DFT results

Calculations on the (1 0 0) surface of tetragonal Mg2Zn2Al (space group P4/mbm, no. 127) (16.5-Å-thick slab) with PET-OMAD-S (machine-learned potential) yield a surface formation energy of 0.98 J m-2.
With PET-MAD-S 1.6 (machine-learned potential), we obtain for the (1 1 0) surface of tetragonal Mo4Rh5Zn (space group P4/mmm, no. 123) (3.9-Å-thick slab) a surface formation energy of 2.70 J m-2.
Calculations on the (110) surface of Rh2PdZn3 (space group P4/mmm) (8.4 Å film) with DFT-LDA (remark: doubtful: it includes the strain energy of another functional's geometry) yield a surface formation energy of 2.29 J m-2.
With HSE06 hybrid DFT, we obtain for the (11-20) surface of hexagonal SrNiCuSi (space group P-6m2, no. 187) (10.1-Å-thick slab) (remark: doubtful: it includes the strain energy of another functional's geometry) a surface formation energy of 1.13 J m-2.
With r2SCAN meta-GGA, we obtain for the (100) surface of Ti2C (space group Pnma) (5.0 Å film) a surface formation energy of 2.69 J m-2.
With DFT (PBEsol), we obtain for the (1 0 0) surface of inverse trirutile Cr2WO6 (4.6-Å-thick slab) (remark: not the ground state) a surface formation energy of 1.29 J m-2.
With PET-OMAD-S (machine-learned potential), we obtain for the (1 0 0) surface of tetragonal Y2Pt2Bi (space group P4/mbm, no. 127) (3.9-Å-thick slab) a surface formation energy of 1.30 J m-2.
With TM, we obtain for the (1 1 0) surface of cubic Ti2MoAu (space group Fm-3m, no. 225) (4.5-Å-thick slab) (remark: doubtful: it includes the strain energy of another functional's geometry) a surface formation energy of 2.30 J m-2.